## monoclinic hafnium oxide in P2$_{1}$/c, #14, Si-Sn pair (Si$_\text{Hf}$–Sn$_\text{Hf}$), charge +1, spin 1/2, about C1 symmetry, nucleus: Hf with 7 O at 2.02 to 2.28 Å, 2.15 Å from the atom with the most spin
HSE06 results
remark: the isotropic part lacks core polarization
¹⁷⁷Hf A-tensor eigenvalue of smallest magnitude: -9.92 MHz
principal component of A(¹⁷⁷Hf) with the second-largest magnitude: -13.0 MHz
¹⁷⁷Hf A-tensor eigenvalue of largest magnitude: -13.3 MHz

## ordered Hf$_{0.5}$Zr$_{0.5}$O$_{2}$ in Pc, #7, C-Y pair (C$_\text{O}$–Y$_\text{Hf}$), polar orthorhombic phase, Hf and Zr in alternate (001) planes, charge 0, spin 1/2, on the O site with 2 Hf and 2 Zr at a mean 2.19 Å, about C1 symmetry, nucleus: Hf with 6 O at 2.07 to 2.24 Å and 1 C at 2.41 Å, 2.41 Å from the atom with the most spin
HSE06 results
remark: this charge is never the stable one; the isotropic part lacks core polarization
¹⁷⁷Hf A-tensor eigenvalue of smallest magnitude: 60.5 MHz
principal component of A(¹⁷⁷Hf) with the second-largest magnitude: 61.8 MHz
¹⁷⁷Hf A-tensor eigenvalue of largest magnitude: 80.7 MHz